| Compound | Space group | Method | Remark | Top optical phonon [cm⁻¹] |
|---|---|---|---|---|
| SrTaO3 | Pnma, No. 62 | r2SCAN | without LO-TO splitting | 765 |